Relaxed structures from a DFT study of an N vacancy near the interface of pseudomorphic Al0.5Ga0.5N on GaN(0001)

They can include metastable forms and reference structures, such as a clean host or a free molecule. Learned potentials proposed many of the starting structures, and made any amorphous part.

A periodic cell (Al40Ga120N159, charge -3), relaxed in r2SCAN:
319
Lattice="12.7344 0 0 0 11.0283 0 0 0 25.6158" pbc="T T T"
N 0.003 1.841 0.714
N 3.183 1.839 0.668
N 6.37 1.841 0.716
N 9.55 1.839 0.669
N 1.59 4.596 0.669
N 4.778 4.598 0.715
N 7.959 4.596 0.669
N 11.145 4.598 0.717
N 3.186 7.355 0.713
N 6.367 7.353 0.668
N 9.553 7.354 0.719
N 12.733 7.353 0.67
N 1.594 10.112 0.714
N 4.774 10.109 0.668
N 7.962 10.112 0.717
N 11.141 10.109 0.669
Ga 1.599 0.924 1.346
Ga 4.771 0.917 1.334
Ga 7.967 0.924 1.348
Ga 11.139 0.917 1.336
Ga 0.007 3.681 1.347
Ga 3.179 3.675 1.334
Ga 6.375 3.682 1.347
Ga 9.547 3.674 1.337
Ga 1.587 6.433 1.335
Ga 4.782 6.44 1.347
Ga 7.955 6.432 1.337
Ga 3.19 9.195 1.346
Ga 6.363 9.189 1.335
Ga 12.73 9.189 1.336
Ga 11.15 6.438 1.351
Ga 9.559 9.195 1.351
N 1.602 0.925 3.295
N 4.783 0.922 3.287
N 7.973 0.924 3.297
N 11.15 0.922 3.289
N 0.009 3.682 3.295
N 3.189 3.682 3.287
N 6.379 3.684 3.294
N 9.558 3.679 3.291
N 1.596 6.439 3.288
N 4.785 6.443 3.295
N 7.965 6.437 3.291
N 11.153 6.439 3.3
N 0.005 9.194 3.29
N 3.192 9.196 3.293
N 6.374 9.194 3.288
N 9.562 9.196 3.3
Ga 0.007 1.843 3.934
Ga 3.193 1.845 3.934
Ga 6.378 1.844 3.929
Ga 9.563 1.843 3.942
Ga 1.598 4.603 3.936
Ga 4.785 4.603 3.929
Ga 7.97 4.601 3.94
Ga 11.151 4.599 3.939
Ga 0.008 7.36 3.944
Ga 3.189 7.358 3.936
Ga 6.377 7.358 3.939
Ga 9.559 7.356 3.939
Ga 1.598 10.114 3.934
Ga 4.783 10.112 3.934
Ga 7.967 10.113 3.936
Ga 11.153 10.116 3.944
N 0.013 1.846 5.886
N 3.2 1.85 5.884
N 6.388 1.849 5.88
N 9.57 1.846 5.895
N 1.597 4.608 5.886
N 4.793 4.611 5.881
N 7.975 4.604 5.893
N 11.157 4.602 5.894
N 0.011 7.364 5.898
N 3.192 7.364 5.891
N 6.38 7.361 5.892
N 9.564 7.359 5.894
N 1.602 10.118 5.885
N 4.786 10.111 5.884
N 7.971 10.116 5.891
N 11.156 10.119 5.898
Ga 1.605 0.927 6.526
Ga 4.798 0.923 6.51
Ga 7.977 0.927 6.531
Ga 11.164 0.929 6.544
Ga 0.014 3.679 6.54
Ga 3.197 3.697 6.511
Ga 6.38 3.686 6.527
Ga 9.568 3.684 6.537
Ga 1.603 6.444 6.537
Ga 4.785 6.448 6.533
Ga 7.972 6.442 6.534
Ga 11.156 6.439 6.54
Ga 0.016 9.203 6.545
Ga 3.19 9.202 6.539
Ga 6.379 9.2 6.532
Ga 9.564 9.197 6.536
N 1.624 0.936 8.471
N 4.819 0.919 8.451
N 7.989 0.928 8.487
N 11.178 0.93 8.499
N 0.022 3.673 8.498
N 3.203 3.716 8.452
N 6.385 3.69 8.483
N 9.574 3.685 8.493
N 1.607 6.448 8.493
N 7.974 6.442 8.49
N 11.162 6.436 8.499
N 4.786 6.458 8.49
N 0.025 9.209 8.5
N 3.189 9.211 8.496
N 6.383 9.202 8.488
N 9.567 9.196 8.494
Ga 6.392 1.848 9.115
Ga 9.583 1.845 9.128
Ga 3.231 1.868 9.055
Ga 1.608 4.606 9.124
Ga 4.791 4.617 9.116
Ga 7.98 4.603 9.123
Ga 11.17 4.593 9.142
Ga 0.018 7.369 9.132
Ga 3.19 7.377 9.14
Ga 6.383 7.366 9.125
Ga 9.568 7.356 9.132
Ga 4.786 10.122 9.122
Ga 7.974 10.118 9.127
Ga 11.161 10.119 9.133
Ga 0.048 1.833 9.166
Ga 1.607 10.151 9.167
N 3.317 1.921 10.948
N 0.068 1.811 11.122
N 9.588 1.841 11.081
N 6.413 1.853 11.073
N 1.604 4.604 11.082
N 4.805 4.641 11.075
N 7.985 4.605 11.081
N 11.174 4.581 11.105
N 9.563 7.348 11.094
N 0.012 7.366 11.085
N 3.179 7.387 11.105
N 6.383 7.372 11.082
N 4.777 10.122 11.081
N 7.966 10.114 11.089
N 11.149 10.112 11.084
N 1.593 10.181 11.124
Ga 4.805 0.943 11.682
Ga 7.992 0.928 11.708
Ga 11.185 0.919 11.732
Ga 0.036 3.634 11.748
Ga 3.216 3.701 11.683
Ga 6.383 3.692 11.698
Ga 9.57 3.673 11.724
Ga 1.593 6.438 11.726
Ga 7.964 6.439 11.721
Ga 11.163 6.426 11.719
Ga 4.779 6.471 11.712
Ga 0.016 9.213 11.734
Ga 3.155 9.243 11.747
Ga 6.363 9.207 11.721
Ga 9.562 9.191 11.714
Ga 1.792 1.038 11.891
N 4.774 0.91 13.661
N 7.979 0.934 13.667
N 11.045 0.864 13.688
N 0.065 3.558 13.71
N 9.513 3.643 13.697
N 3.178 3.702 13.661
N 6.397 3.709 13.659
N 1.542 6.394 13.698
N 7.91 6.413 13.694
N 11.168 6.39 13.678
N 4.78 6.497 13.671
N 12.627 9.106 13.688
N 6.3 9.181 13.693
N 9.546 9.18 13.674
N 3.104 9.3 13.709
Al 3.162 1.842 14.083
Ga 6.365 1.849 14.266
Al 9.537 1.825 14.268
Ga 11.173 4.518 14.281
Al 1.586 4.558 14.26
Ga 4.776 4.627 14.265
Al 7.958 4.593 14.263
Ga 9.549 7.324 14.275
Al 12.713 7.319 14.27
Ga 3.134 7.404 14.275
Al 6.35 7.365 14.265
Al 4.726 10.127 14.257
Ga 7.935 10.106 14.272
Al 11.107 10.083 14.267
Ga 0.06 1.56 14.355
Ga 1.37 10.274 14.352
N 3.089 1.787 16.051
N 9.488 1.808 16.17
N 6.37 1.851 16.233
N 1.541 4.562 16.163
N 4.789 4.603 16.232
N 7.911 4.568 16.163
N 11.154 4.597 16.247
N 6.317 7.328 16.165
N 12.68 7.31 16.173
N 3.197 7.358 16.241
N 9.564 7.356 16.243
N 4.718 10.083 16.16
N 7.966 10.119 16.24
N 11.082 10.073 16.175
N 12.71 1.853 16.332
N 1.593 10.078 16.33
Al 1.555 0.897 16.783
Ga 4.72 0.915 16.757
Al 7.935 0.914 16.794
Ga 11.098 0.898 16.822
Ga 3.153 3.637 16.756
Al 6.353 3.672 16.789
Ga 9.528 3.659 16.801
Al 12.717 3.667 16.804
Ga 1.57 6.413 16.797
Al 4.76 6.426 16.789
Ga 7.933 6.42 16.798
Al 11.128 6.417 16.797
Al 3.167 9.176 16.802
Ga 6.334 9.184 16.795
Al 9.531 9.18 16.797
Ga 12.694 9.158 16.822
N 1.619 0.934 18.693
N 4.718 0.897 18.737
N 7.973 0.932 18.692
N 3.138 3.64 18.736
N 0.02 3.699 18.706
N 6.389 3.689 18.686
N 4.797 6.443 18.687
N 11.16 6.443 18.696
N 3.214 9.196 18.703
N 9.565 9.2 18.696
N 11.083 0.885 18.786
N 9.502 3.648 18.767
N 1.548 6.406 18.764
N 7.91 6.406 18.763
N 6.319 9.165 18.761
N 12.676 9.156 18.785
Al 3.163 1.827 19.322
Ga 6.351 1.834 19.314
Al 9.525 1.827 19.332
Ga 12.728 1.835 19.314
Al 1.578 4.583 19.32
Ga 4.765 4.587 19.312
Al 7.939 4.585 19.324
Ga 11.135 4.591 19.331
Ga 3.179 7.347 19.327
Al 6.346 7.343 19.322
Ga 9.543 7.347 19.328
Al 12.715 7.335 19.332
Ga 1.586 10.104 19.313
Al 4.756 10.104 19.319
Ga 7.949 10.106 19.326
Al 11.117 10.094 19.338
N 3.139 1.813 21.215
N 9.5 1.813 21.223
N 1.551 4.567 21.214
N 7.911 4.57 21.217
N 6.32 7.327 21.215
N 12.689 7.321 21.223
N 4.731 10.088 21.213
N 11.093 10.081 21.228
N 0.02 1.85 21.285
N 6.386 1.851 21.281
N 4.796 4.607 21.28
N 11.162 4.608 21.294
N 3.206 7.364 21.29
N 9.571 7.364 21.291
N 1.613 10.121 21.284
N 7.979 10.123 21.29
Al 1.586 0.916 21.851
Ga 4.756 0.91 21.856
Al 7.95 0.917 21.857
Ga 11.123 0.91 21.855
Ga 3.167 3.665 21.856
Al 6.36 3.674 21.853
Ga 9.53 3.666 21.859
Al 12.731 3.672 21.853
Ga 1.575 6.42 21.857
Al 4.771 6.43 21.855
Ga 7.938 6.423 21.856
Al 11.137 6.43 21.861
Al 3.179 9.19 21.852
Ga 6.346 9.181 21.855
Al 9.543 9.187 21.862
Ga 12.717 9.178 21.855
N 1.624 0.938 23.745
N 7.989 0.938 23.749
N 0.033 3.696 23.747
N 6.399 3.695 23.746
N 4.808 6.451 23.747
N 3.216 9.21 23.745
N 4.736 0.897 23.812
N 11.103 0.897 23.812
N 3.145 3.654 23.812
N 9.511 3.654 23.814
N 1.553 6.41 23.813
N 7.919 6.411 23.813
N 11.174 6.453 23.752
N 6.327 9.168 23.812
N 9.581 9.209 23.752
N 12.695 9.168 23.812
Ga 0.002 1.84 24.384
Al 3.176 1.834 24.391
Ga 6.368 1.84 24.386
Al 9.543 1.834 24.392
Al 1.585 4.591 24.392
Ga 4.777 4.597 24.385
Al 7.951 4.592 24.392
Ga 11.144 4.596 24.386
Al 6.36 7.349 24.392
Al 12.727 7.349 24.393
Ga 3.185 7.354 24.383
Ga 9.551 7.353 24.389
Ga 1.593 10.111 24.383
Al 4.768 10.106 24.391
Ga 7.959 10.111 24.387
Al 11.135 10.106 24.392

A periodic cell (Al40Ga120N159, charge -4, net moment 1 μB), relaxed in r2SCAN:
319
Lattice="12.7344 0 0 0 11.0283 0 0 0 25.6158" pbc="T T T"
N -0.001 1.84 0.71
N 3.179 1.837 0.663
N 6.367 1.84 0.713
N 9.546 1.838 0.666
N 1.587 4.594 0.665
N 4.775 4.597 0.713
N 7.955 4.595 0.667
N 11.141 4.597 0.713
N 3.184 7.354 0.712
N 6.364 7.351 0.668
N 9.55 7.354 0.716
N 12.73 7.352 0.665
N 1.591 10.111 0.709
N 4.772 10.108 0.664
N 7.958 10.111 0.715
N 11.138 10.108 0.664
Ga 1.595 0.922 1.343
Ga 4.767 0.916 1.331
Ga 7.963 0.923 1.347
Ga 11.135 0.916 1.331
Ga 0.003 3.68 1.344
Ga 3.176 3.673 1.331
Ga 6.371 3.68 1.346
Ga 9.543 3.674 1.334
Ga 1.584 6.432 1.331
Ga 4.779 6.438 1.346
Ga 7.951 6.431 1.336
Ga 11.146 6.438 1.347
Ga 3.187 9.194 1.344
Ga 6.359 9.188 1.334
Ga 9.555 9.194 1.347
Ga 12.727 9.188 1.331
N 1.593 0.925 3.291
N 4.774 0.922 3.285
N 7.961 0.924 3.294
N 11.14 0.922 3.284
N 0.001 3.683 3.292
N 3.182 3.681 3.283
N 6.37 3.682 3.294
N 9.548 3.68 3.287
N 1.59 6.439 3.284
N 4.777 6.44 3.295
N 7.957 6.437 3.29
N 11.145 6.441 3.295
N 3.185 9.196 3.292
N 6.366 9.193 3.288
N 9.552 9.196 3.296
N 12.732 9.194 3.284
Ga 3.184 1.844 3.934
Ga 6.366 1.843 3.933
Ga 9.551 1.844 3.937
Ga 12.732 1.843 3.931
Ga 1.592 4.603 3.933
Ga 4.775 4.601 3.933
Ga 7.959 4.601 3.941
Ga 11.14 4.602 3.934
Ga 0.001 7.36 3.94
Ga 3.182 7.358 3.937
Ga 6.368 7.358 3.941
Ga 9.55 7.357 3.938
Ga 1.591 10.113 3.932
Ga 4.775 10.113 3.938
Ga 7.958 10.114 3.937
Ga 11.144 10.114 3.938
N 3.184 1.849 5.882
N 6.368 1.848 5.885
N 9.548 1.849 5.888
N 12.731 1.849 5.881
N 1.59 4.61 5.88
N 4.776 4.606 5.884
N 7.957 4.605 5.893
N 11.138 4.609 5.886
N 0 7.365 5.892
N 3.182 7.363 5.89
N 6.367 7.361 5.893
N 9.549 7.362 5.892
N 1.591 10.118 5.882
N 4.774 10.114 5.888
N 7.958 10.118 5.891
N 11.144 10.116 5.888
Ga 1.59 0.928 6.526
Ga 4.777 0.926 6.526
Ga 7.958 0.928 6.536
Ga 11.141 0.927 6.528
Ga -0.001 3.69 6.525
Ga 3.182 3.69 6.523
Ga 6.364 3.685 6.535
Ga 9.551 3.686 6.535
Ga 1.59 6.445 6.537
Ga 4.773 6.443 6.537
Ga 7.959 6.443 6.538
Ga 11.144 6.446 6.539
Ga 0.004 9.204 6.542
Ga 3.179 9.202 6.541
Ga 6.367 9.199 6.537
Ga 9.552 9.201 6.539
N 1.591 0.938 8.467
N 4.782 0.924 8.469
N 7.961 0.93 8.49
N 11.138 0.927 8.472
N 0 3.701 8.47
N 3.182 3.698 8.466
N 6.365 3.686 8.49
N 9.553 3.689 8.487
N 4.775 6.445 8.491
N 7.961 6.444 8.492
N 1.591 6.451 8.487
N 11.148 6.454 8.494
N 0.01 9.212 8.493
N 3.179 9.208 8.493
N 6.371 9.199 8.49
N 9.556 9.203 8.495
Ga 6.362 1.844 9.13
Ga 9.558 1.849 9.13
Ga 3.186 1.854 9.103
Ga 12.732 1.857 9.112
Ga 1.593 4.609 9.126
Ga 4.767 4.603 9.133
Ga 7.959 4.604 9.129
Ga 11.145 4.611 9.13
Ga 0.008 7.379 9.143
Ga 3.18 7.37 9.136
Ga 6.367 7.363 9.133
Ga 9.553 7.366 9.136
Ga 4.775 10.121 9.131
Ga 7.961 10.12 9.135
Ga 11.154 10.125 9.137
Ga 1.595 10.149 9.167
N 3.224 1.874 11.016
N 12.701 1.879 11.027
N 6.369 1.841 11.084
N 9.551 1.853 11.082
N 1.592 4.61 11.074
N 4.769 4.604 11.088
N 7.956 4.607 11.084
N 11.13 4.627 11.082
N 0.012 7.386 11.097
N 3.181 7.362 11.085
N 6.368 7.362 11.089
N 9.548 7.37 11.093
N 4.781 10.115 11.077
N 7.961 10.117 11.093
N 11.158 10.126 11.088
N 1.601 10.172 11.114
Ga 4.755 0.927 11.722
Ga 7.963 0.932 11.717
Ga 11.163 0.943 11.728
Ga 3.172 3.662 11.733
Ga 6.361 3.679 11.711
Ga 9.552 3.689 11.723
Ga 12.727 3.689 11.716
Ga 1.593 6.439 11.732
Ga 4.77 6.438 11.723
Ga 7.959 6.443 11.727
Ga 11.154 6.463 11.722
Ga 3.173 9.212 11.742
Ga 6.362 9.201 11.732
Ga 9.569 9.214 11.722
Ga 0.039 9.239 11.769
Ga 1.604 1.048 11.883
N 4.748 0.88 13.68
N 8.002 0.944 13.673
N 11.13 0.92 13.691
N 3.121 3.592 13.694
N 6.4 3.679 13.667
N 9.512 3.671 13.694
N 12.714 3.777 13.656
N 1.567 6.402 13.701
N 4.827 6.393 13.676
N 7.937 6.417 13.699
N 11.178 6.499 13.676
N 3.29 9.096 13.667
N 0.04 9.223 13.727
N 6.357 9.163 13.703
N 9.609 9.231 13.678
Al 2.982 1.621 14.212
Ga 0.169 1.832 14.185
Ga 6.349 1.821 14.266
Al 9.576 1.844 14.262
Ga 4.747 4.529 14.27
Al 1.575 4.567 14.257
Al 7.95 4.59 14.264
Ga 11.132 4.631 14.277
Ga 3.202 7.306 14.283
Al 6.364 7.337 14.266
Al 0.032 7.394 14.27
Ga 9.559 7.377 14.277
Al 4.762 10.091 14.263
Ga 7.975 10.115 14.274
Al 11.201 10.138 14.272
Ga 1.784 10.295 14.353
N 3.132 1.801 16.165
N 6.388 1.839 16.239
N 9.508 1.813 16.165
N 1.548 4.563 16.166
N 4.8 4.586 16.241
N 7.916 4.567 16.167
N 11.156 4.613 16.248
N 6.331 7.318 16.169
N 12.694 7.313 16.172
N 9.575 7.368 16.247
N 4.737 10.066 16.174
N 7.988 10.119 16.244
N 11.11 10.083 16.177
N 0.005 1.856 16.274
N 3.22 7.331 16.257
N 1.619 10.039 16.389
Al 1.574 0.879 16.75
Ga 4.741 0.901 16.777
Al 7.956 0.915 16.788
Ga 11.139 0.916 16.788
Ga 3.16 3.637 16.776
Al 6.361 3.659 16.789
Ga 9.538 3.662 16.794
Al 12.726 3.661 16.788
Ga 1.58 6.41 16.797
Al 4.779 6.405 16.794
Ga 7.949 6.42 16.796
Al 11.142 6.429 16.796
Al 3.19 9.15 16.827
Ga 6.356 9.177 16.794
Al 9.557 9.193 16.794
Ga 12.722 9.159 16.817
N 1.619 0.929 18.69
N 7.988 0.93 18.691
N 0.026 3.696 18.698
N 6.399 3.683 18.691
N 4.814 6.433 18.696
N 11.17 6.444 18.698
N 3.239 9.181 18.727
N 9.579 9.202 18.696
N 4.738 0.886 18.76
N 11.097 0.888 18.771
N 3.144 3.647 18.761
N 9.511 3.648 18.765
N 1.555 6.404 18.771
N 7.924 6.403 18.765
N 12.679 9.15 18.796
N 6.338 9.159 18.765
Ga 0.005 1.83 19.303
Al 3.167 1.821 19.308
Ga 6.365 1.828 19.316
Al 9.541 1.825 19.321
Al 1.583 4.581 19.32
Ga 4.775 4.58 19.318
Al 7.949 4.581 19.321
Ga 11.144 4.59 19.322
Ga 3.192 7.334 19.331
Al 6.36 7.338 19.323
Ga 9.554 7.349 19.323
Al 12.724 7.337 19.332
Ga 1.596 10.099 19.292
Al 4.775 10.096 19.328
Ga 7.963 10.105 19.322
Al 11.131 10.098 19.33
N 3.145 1.808 21.211
N 9.508 1.812 21.218
N 1.552 4.565 21.218
N 7.918 4.568 21.216
N 6.328 7.324 21.218
N 12.694 7.318 21.226
N 4.742 10.082 21.223
N 11.098 10.082 21.226
N 0.026 1.849 21.282
N 6.395 1.849 21.286
N 4.804 4.603 21.288
N 11.167 4.606 21.29
N 3.213 7.356 21.297
N 9.578 7.364 21.291
N 1.621 10.117 21.28
N 7.987 10.121 21.289
Al 1.591 0.911 21.841
Ga 4.761 0.908 21.85
Ga 11.13 0.909 21.849
Al 0 3.669 21.849
Ga 3.17 3.66 21.848
Al 3.184 9.185 21.846
Ga 12.725 9.179 21.845
Al 7.959 0.915 21.854
Al 6.368 3.67 21.852
Ga 9.536 3.664 21.852
Ga 1.579 6.416 21.856
Al 4.778 6.425 21.856
Ga 7.946 6.421 21.853
Al 11.142 6.428 21.857
Ga 6.356 9.178 21.855
Al 9.551 9.187 21.857
N 1.626 0.936 23.74
N 7.992 0.936 23.747
N 0.033 3.694 23.744
N 6.402 3.693 23.746
N 4.811 6.449 23.748
N 11.175 6.45 23.749
N 3.218 9.207 23.743
N 9.583 9.207 23.75
N 4.738 0.896 23.81
N 11.104 0.896 23.81
N 3.146 3.652 23.809
N 9.512 3.652 23.811
N 1.554 6.408 23.814
N 7.921 6.409 23.811
N 6.331 9.165 23.813
N 12.697 9.166 23.808
Ga 0.004 1.837 24.378
Al 3.176 1.832 24.385
Ga 6.369 1.837 24.382
Al 9.545 1.833 24.389
Al 1.586 4.589 24.388
Ga 4.778 4.593 24.382
Al 7.953 4.59 24.39
Ga 11.145 4.594 24.382
Al 6.362 7.346 24.391
Al 12.728 7.348 24.387
Ga 3.187 7.352 24.38
Ga 9.553 7.352 24.385
Ga 1.595 10.109 24.377
Al 4.769 10.104 24.386
Ga 7.962 10.109 24.384
Al 11.137 10.104 24.386

A periodic cell (Al40Ga120N159, charge -3), relaxed in r2SCAN:
319
Lattice="12.7344 0 0 0 11.0283 0 0 0 25.6158" pbc="T T T"
N 0 1.84 0.714
N 3.179 1.837 0.667
N 6.366 1.84 0.716
N 9.546 1.838 0.668
N 1.588 4.595 0.668
N 4.775 4.597 0.716
N 7.954 4.595 0.668
N 11.142 4.597 0.714
N 3.184 7.354 0.716
N 6.363 7.351 0.671
N 9.55 7.354 0.715
N 12.731 7.352 0.665
N 1.592 10.111 0.713
N 4.771 10.108 0.669
N 7.958 10.111 0.716
N 11.139 10.108 0.666
Ga 1.595 0.923 1.347
Ga 4.766 0.916 1.336
Ga 7.961 0.923 1.348
Ga 11.134 0.916 1.333
Ga 0.003 3.681 1.347
Ga 3.175 3.673 1.335
Ga 6.369 3.68 1.349
Ga 9.542 3.674 1.333
Ga 1.584 6.432 1.335
Ga 7.951 6.431 1.336
Ga 11.146 6.439 1.346
Ga 3.187 9.195 1.349
Ga 6.358 9.188 1.337
Ga 9.554 9.195 1.347
Ga 12.727 9.188 1.333
Ga 4.778 6.437 1.351
N 1.585 0.925 3.295
N 4.764 0.922 3.29
N 7.949 0.925 3.296
N 11.131 0.923 3.286
N 3.175 3.68 3.288
N 6.359 3.682 3.299
N 9.539 3.682 3.286
N 12.729 3.685 3.295
N 1.583 6.44 3.289
N 4.768 6.439 3.3
N 7.949 6.438 3.29
N 11.138 6.443 3.294
N 3.178 9.197 3.298
N 6.356 9.195 3.292
N 9.544 9.197 3.295
N 12.726 9.195 3.285
Ga 3.175 1.845 3.94
Ga 6.354 1.843 3.939
Ga 9.54 1.845 3.933
Ga 12.724 1.844 3.931
Ga 1.587 4.604 3.937
Ga 4.764 4.6 3.94
Ga 7.949 4.602 3.939
Ga 11.131 4.604 3.93
Ga 3.174 7.36 3.941
Ga 6.359 7.358 3.942
Ga 9.541 7.358 3.935
Ga 12.728 7.361 3.94
Ga 1.583 10.115 3.936
Ga 4.766 10.116 3.946
Ga 7.949 10.114 3.936
Ga 11.136 10.113 3.935
N 3.166 1.849 5.891
N 6.344 1.847 5.894
N 9.527 1.851 5.883
N 12.715 1.851 5.884
N 1.583 4.61 5.887
N 4.756 4.604 5.895
N 7.94 4.606 5.892
N 11.122 4.613 5.881
N 3.169 7.367 5.897
N 6.351 7.362 5.896
N 9.534 7.363 5.889
N 12.723 7.367 5.893
N 1.577 10.121 5.888
N 4.757 10.121 5.9
N 7.942 10.118 5.89
N 11.13 10.114 5.886
Ga 1.573 0.93 6.53
Ga 4.752 0.931 6.545
Ga 7.937 0.929 6.531
Ga 11.118 0.926 6.513
Ga 3.166 3.682 6.541
Ga 6.348 3.686 6.537
Ga 9.535 3.689 6.527
Ga 12.718 3.698 6.514
Ga 1.578 6.447 6.537
Ga 4.758 6.443 6.54
Ga 7.944 6.444 6.534
Ga 11.129 6.45 6.533
Ga 3.162 9.205 6.549
Ga 6.35 9.2 6.538
Ga 9.536 9.201 6.533
Ga 12.725 9.206 6.543
N 1.558 0.941 8.48
N 4.739 0.934 8.504
N 7.928 0.931 8.487
N 11.101 0.924 8.456
N 3.161 3.678 8.499
N 6.344 3.688 8.495
N 9.531 3.693 8.48
N 12.713 3.717 8.458
N 4.754 6.442 8.498
N 7.943 6.446 8.49
N 1.576 6.452 8.491
N 11.13 6.462 8.49
N 3.154 9.215 8.509
N 6.348 9.2 8.493
N 9.533 9.205 8.489
N 12.73 9.216 8.499
Ga 6.335 1.847 9.131
Ga 9.525 1.853 9.113
Ga 12.684 1.871 9.068
Ga 1.575 4.612 9.124
Ga 4.747 4.601 9.139
Ga 7.939 4.607 9.123
Ga 11.121 4.62 9.116
Ga 3.163 7.372 9.137
Ga 6.349 7.362 9.13
Ga 9.533 7.369 9.128
Ga 12.726 7.381 9.139
Ga 4.756 10.121 9.137
Ga 7.94 10.121 9.129
Ga 11.131 10.125 9.125
Ga 3.136 1.841 9.162
Ga 1.569 10.156 9.178
N 12.606 1.918 10.972
N 3.114 1.826 11.131
N 6.326 1.843 11.089
N 9.502 1.86 11.066
N 1.579 4.612 11.079
N 4.74 4.591 11.102
N 7.934 4.608 11.081
N 11.101 4.644 11.072
N -0.001 7.392 11.098
N 3.165 7.371 11.092
N 6.351 7.357 11.089
N 9.53 7.373 11.088
N 4.765 10.116 11.089
N 7.942 10.117 11.09
N 11.138 10.125 11.079
N 1.575 10.199 11.151
Ga 4.732 0.919 11.732
Ga 7.929 0.931 11.71
Ga 11.098 0.941 11.692
Ga 6.345 3.681 11.714
Ga 9.53 3.693 11.711
Ga 12.694 3.719 11.684
Ga 1.581 6.445 11.729
Ga 4.755 6.436 11.722
Ga 7.946 6.443 11.723
Ga 11.136 6.473 11.716
Ga 3.162 9.217 11.742
Ga 6.351 9.194 11.73
Ga 9.549 9.212 11.713
Ga 3.147 3.657 11.75
Ga 0.014 9.238 11.773
Ga 1.412 1.053 11.859
N -0.001 3.765 13.637
N 4.796 0.872 13.696
N 8.006 0.937 13.667
N 11.091 0.905 13.662
N 3.125 3.555 13.722
N 6.405 3.68 13.672
N 9.518 3.67 13.685
N 1.577 6.4 13.7
N 4.823 6.394 13.678
N 7.941 6.413 13.695
N 11.19 6.494 13.672
N 3.3 9.118 13.673
N 0.056 9.235 13.731
N 6.369 9.153 13.702
N 9.612 9.219 13.67
Ga 0.108 1.815 14.028
Al 3.172 1.658 14.323
Ga 6.388 1.827 14.278
Al 9.568 1.845 14.255
Ga 4.761 4.536 14.281
Al 1.586 4.571 14.258
Al 7.96 4.592 14.263
Ga 11.14 4.625 14.267
Ga 3.205 7.314 14.287
Al 6.373 7.33 14.267
Al 0.041 7.396 14.267
Ga 9.565 7.368 14.276
Al 4.798 10.079 14.274
Ga 7.986 10.108 14.273
Al 11.195 10.125 14.258
Ga 1.831 10.297 14.355
N 0.088 1.825 16.126
N 3.188 1.811 16.215
N 6.421 1.84 16.247
N 9.54 1.812 16.156
N 1.576 4.562 16.159
N 4.821 4.591 16.246
N 7.937 4.565 16.165
N 11.184 4.6 16.234
N 6.348 7.317 16.169
N 12.715 7.314 16.167
N 9.595 7.362 16.243
N 4.763 10.067 16.181
N 8.009 10.117 16.241
N 11.13 10.079 16.161
N 3.235 7.335 16.257
N 1.649 10.056 16.352
Ga 11.188 0.914 16.744
Al 0.025 3.639 16.743
Al 1.621 0.879 16.768
Ga 4.797 0.891 16.815
Al 7.99 0.911 16.793
Ga 3.189 3.659 16.803
Al 6.386 3.661 16.798
Ga 9.559 3.661 16.791
Ga 1.595 6.41 16.798
Al 4.798 6.411 16.8
Ga 7.968 6.418 16.799
Al 11.164 6.421 16.79
Ga 0.011 9.163 16.801
Al 3.214 9.152 16.829
Ga 6.382 9.171 16.801
Al 9.579 9.188 16.791
N 1.638 0.929 18.686
N 8.013 0.928 18.691
N 11.134 0.894 18.731
N 0.048 3.673 18.659
N 6.418 3.683 18.696
N 4.83 6.435 18.699
N 11.191 6.439 18.689
N 3.251 9.184 18.724
N 9.601 9.201 18.69
N 4.764 0.883 18.778
N 3.164 3.649 18.771
N 9.531 3.647 18.757
N 1.57 6.399 18.767
N 7.942 6.402 18.764
N 6.356 9.157 18.768
N 12.705 9.152 18.777
Ga 0.025 1.828 19.314
Al 3.19 1.822 19.317
Ga 6.394 1.829 19.329
Al 9.57 1.823 19.31
Al 1.593 4.575 19.315
Ga 4.796 4.584 19.33
Al 7.97 4.581 19.324
Ga 11.169 4.582 19.309
Al 0.006 7.337 19.327
Ga 3.205 7.332 19.334
Al 6.378 7.336 19.329
Ga 9.575 7.346 19.322
Ga 1.613 10.098 19.306
Al 4.793 10.09 19.338
Ga 7.984 10.102 19.325
Al 11.154 10.102 19.315
N 3.158 1.807 21.214
N 9.528 1.808 21.207
N 1.56 4.562 21.212
N 7.934 4.566 21.217
N 6.341 7.322 21.221
N 12.707 7.32 21.22
N 4.754 10.079 21.228
N 11.114 10.085 21.212
N 0.04 1.848 21.282
N 6.411 1.848 21.291
N 4.817 4.603 21.293
N 11.185 4.603 21.278
N 3.224 7.355 21.296
N 9.592 7.363 21.287
N 1.633 10.118 21.282
N 8.001 10.12 21.289
Al 1.605 0.911 21.85
Ga 9.553 3.661 21.849
Ga 0 9.179 21.847
Ga 4.776 0.906 21.856
Al 7.976 0.914 21.855
Ga 11.144 0.907 21.853
Al 0.011 3.668 21.854
Ga 3.18 3.66 21.852
Al 6.382 3.67 21.858
Ga 1.589 6.415 21.855
Al 4.789 6.425 21.861
Ga 7.96 6.42 21.856
Al 11.156 6.425 21.853
Al 3.195 9.183 21.853
Ga 6.37 9.176 21.86
Al 9.566 9.187 21.854
N 1.632 0.936 23.744
N 8.001 0.936 23.747
N 0.04 3.692 23.746
N 6.409 3.693 23.75
N 11.182 6.448 23.746
N 3.224 9.206 23.747
N 9.592 9.207 23.747
N 4.745 0.895 23.813
N 11.112 0.896 23.81
N 3.152 3.652 23.81
N 9.52 3.651 23.808
N 1.561 6.407 23.812
N 4.817 6.449 23.752
N 7.929 6.409 23.813
N 6.338 9.165 23.816
N 12.703 9.166 23.807
Ga 0.01 1.837 24.383
Al 3.183 1.832 24.39
Ga 6.377 1.837 24.385
Al 9.552 1.833 24.391
Al 1.591 4.589 24.391
Ga 4.784 4.593 24.386
Al 7.96 4.589 24.391
Ga 11.151 4.594 24.384
Al 0 7.347 24.388
Al 6.368 7.346 24.395
Ga 3.192 7.351 24.385
Ga 9.56 7.351 24.384
Ga 1.6 10.108 24.382
Al 4.775 10.104 24.391
Ga 7.969 10.109 24.386
Al 11.144 10.104 24.389
